DFT results

Q: What does MACE-MPA-0 (machine-learned potential) give for Ba2RuSnO6 [P4/mmm]?
A: The volume per atom is 14.1 Å^3/atom.

Q: What does DFT-HSE06 give for orthorhombic TaNbCN [Pmma] (remark: doubtful: it includes the strain energy of another functional's geometry)?
A: The formation energy per atom is -0.92 eV per atom.

Task: estimate the optB86b-vdW result for orthorhombic LuAl2GaN4 [Pmm2].
Answer: computed band-gap energy 2.24 eV

Task: estimate the DD-RSH-CAM result for orthorhombic KAuS [Cmcm].
Answer: computed band-gap energy 3.79 eV

Task: estimate the HSE06+D3 result for monoclinic InBrI2 [Cm] (remark: without LO-TO splitting).
Answer: highest phonon wavenumber at q = 0 (without LO–TO splitting) 252 1/cm

Task: estimate the DFT-r2SCAN result for D022 VNi3 [I4/mmm] (-1.5% isotropic strain within the (001) plane) (remark: without LO-TO splitting).
Answer: highest phonon wavenumber at q = 0 (without LO–TO splitting) 295 1/cm

Task: estimate the DFT-r2SCAN result for trigonal Mg2STe [P3m1] (+0.75% isotropic strain within the (0001) plane).
Answer: lowest optical phonon frequency at Γ (imaginary shown as negative) 68.00 1/cm

Q: What does SevenNet-0 (machine-learned potential) give for tetragonal Sr2BiF2 [I4/mmm]?
A: The C44 is 19.50 GPa, the νH is 0.317, the polycrystalline P-wave velocity is 3.313 km s⁻¹, the polycrystalline transverse sound velocity is 1.716 km s⁻¹ and the ΘD (elastic) is 197.2 K.

Q: What does HSE06+D3(BJ) give for monoclinic P2S [P21/m]?
A: The computed band-gap energy is 0.90 eV.

Q: What does DFT-r2SCAN give for Co3N [P6322] (+1.5% uniaxial strain along [0001])?
A: The volume per atom is 9.6 Å^3/atom.

Q: What does DFT (LDA) give for orthorhombic Sn3Si2Ge [Imm2] (-1.5% isotropic strain within the (001) plane) (remark: doubtful: the gap is so narrow that the bands may be crossed or inverted)?
A: The computed lowest direct bandgap is 0.090 eV.

Task: estimate the HSE06+D3(BJ) result for GeSnS2Te2 [P3m1].
Answer: computed band-gap energy 0.00 eV